First-principles data

- transition structure for gas-phase silyl-group transfer between TiF4 and Si2H6 to form Ti(SiH3)F3 and SiH3F, singlet pathway: ωB97X-D3(BJ) r_Ti–F (breaking bond) 2.06 angstrom, Mayer bond order for the Ti-F bond being cleaved 0.33, scissile Si–Si bond length 2.59 angstrom, Mayer bond order (MBO) of the Si–Si bond being broken 0.52, incipient Ti–Si bond distance 2.69 angstrom, Mayer bond index for the forming Ti-Si bond 0.56
- bimolecular gas-phase exchange TiF4 + SiH2I2 → TiF3I + SiH2FI: ωB97X-D3(BJ) Ti–F bond distance (reacting bond, first reactant) 1.74 angstrom, Mayer's bond order for the reacting titanium-fluorine bond in the first-listed reactant 0.98, Hirshfeld charge of Ti in the first reactant 0.84 e, internuclear distance of the reacting Si–I bond in the second reactant 2.41 angstrom, second-reactant Mayer bond order for the Si–I bond that undergoes reaction 1.18, Si Hirshfeld charge (reactant 2) 0.24 e
- insertion reaction TiF4 + SiF2 → Ti(SiF3)F3 in the gas phase: ωB97X-D3(BJ) Ti–F bond distance (reacting bond, first reactant) 1.74 angstrom, Mayer's bond order for the reacting titanium-fluorine bond in the first-listed reactant 0.98, Hirshfeld charge of Ti in the first reactant 0.84 e
- TS of the ligand exchange TiF4(g) + AlH3(g) → TiHF3(g) + AlH2F(g), step 2 of the 2-step path with 2S+1 = 1: ωB97X-D3(BJ) Ti-F bond length (bond that breaks during the reaction) 2.93 angstrom, bond order (Mayer) of the Ti–F bond broken on going from reactants to products 0.06, Al-H bond length (bond that breaks during the reaction) 1.69 angstrom, bond order (Mayer) of the Al–H bond broken on going from reactants to products 0.52, Ti-H bond distance (bond that forms during the reaction) 1.88 angstrom, MBO(Ti–H) for the bond formed during the reaction 0.43
- gaseous TiF4(NH3): PBE0-D3(BJ) Ti-F bond distance, center to ligand 1.759 angstrom, Ti-N bond distance, center to ligand 2.300 angstrom, intrinsic atomic orbital (IAO) charge of the central Ti atom 1.76 e, QTAIM charge on the central Ti 2.49 e
- TS of the ligand exchange TiF4(g) + Al(CH3)3(g) → Ti(CH3)F3(g) + Al(CH3)2F(g), step 2 of the 2-step path with 2S+1 = 1: ωB97X-D3(BJ) Ti-F bond length (bond that breaks during the reaction) 2.23 angstrom, bond order (Mayer) of the Ti–F bond broken on going from reactants to products 0.23, Al-C bond length (bond that breaks during the reaction) 3.28 angstrom, bond order (Mayer) of the Al–C bond broken on going from reactants to products 0.05, Ti-C bond distance (bond that forms during the reaction) 2.07 angstrom, MBO(Ti–C) for the bond formed during the reaction 1.11
- TiF4 + N2H4 → Ti(NH2NH)F3 + HF TS (protolysis, gas phase), singlet pathway: ωB97X-D3(BJ) r_Ti–F (breaking bond) 2.30 angstrom, Mayer bond order for the Ti-F bond being cleaved 0.32, r_H–N (breaking bond) 1.44 angstrom, Mayer bond order for the H-N bond being cleaved 0.25, incipient Ti–N bond distance 2.02 angstrom, Mayer bond index for the forming Ti-N bond 1.11
- gaseous TiF(NMe2), name: (dimethylamido)fluorotitanium: ωB97X-D3(BJ) d(Ti–F) 1.822 angstrom, d(Ti–N) 1.893 angstrom, ∠F–Ti–N 135 °